Simulation summary

- Co3NiGeSi3 in Pm: DFT-PBEsol density of states within about 0.2 eV of the Fermi level 0.415 states/eV per atom
- indium monoiodide, 2D form: HSE06@PBE calculated smallest direct gap 2.741 eV
- WSnTe₄ in P6̄m2, No. 187: rev-vdW-DF2 formation energy 0.03 eV/atom
- CsCl-type SiRu in Pm3̄m, No. 221: DFT (LDA) (remark: doubtful) density of states within about 0.2 eV of the Fermi level 0.110 states/eV per atom
- TaNbP₂ in P6̄m2, No. 187: PET-MAD-S 1.6 (machine-learned potential) shear modulus (Hill average) 114.9 GPa, Young's modulus (Hill average) 281.1 GPa, elastic constant C11 261.3 GPa, elastic constant C12 92.34 GPa, elastic constant C13 120.7 GPa, elastic constant C33 362.4 GPa
- rhombohedral elemental bismuth in R3̄m, No. 166: DFT-r2SCAN (remark: doubtful: the average over energy may be far from the value at the Fermi level itself, and can even change the other way) density of states within about 0.2 eV of the Fermi level 0.060 states/eV per atom
- TaVN in P4/nmm, No. 129: r²SCAN+rVV10 (remark: doubtful: it includes the strain energy of another functional's geometry) formation energy -1.06 eV/atom
- W₄C₃ in R3̄m, No. 166: MACE-MPA-0 (machine-learned potential) (remark: without LO-TO splitting) highest zone-center phonon frequency 506 cm-1
- LiBrF in I4/mmm: DFT (LDA) volume 16.1 Å³/atom
- W3MoO12 in I4mm, at 4 GPa: HSE06@PBE calculated band gap 2.00 eV
- Ga5P2As3 in I-4m2, -1.6% biaxial strain in the (001) plane: DFT-PBE volume 22.3 Å³/atom
- Ni3Cu3In2 in R-3m: PET-OMat-S (machine-learned potential) formation energy 0.00 eV/atom
- Hf2CrCN2 in I4/mmm: DFT-PBEsol (remark: not the ground state) density 11.52 g/cm³, mean distance to the nearest neighbour 2.159 Å, lattice constant a 3.103 Å, lattice constant c 13.44 Å, mean distance from the Cr site to its 6 nearest neighbours 2.201 Å
- Cu₂TlSe₂O₁₀ in C2/m, No. 12, -1.5% biaxial strain in the (001) plane: DFT-PBEsol (remark: doubtful) strain normal to the (001) plane 1.657 %
- rock-salt cadmium monoxide, at 12 GPa: TPSS (remark: doubtful) density of states within about 0.2 eV of the Fermi level 0.033 states/eV per atom
- Sn4GeSi3 in R3m, -1% biaxial strain in the (0001) plane: DFT-r2SCAN density of states within about 0.2 eV of the Fermi level 0.191 states/eV per atom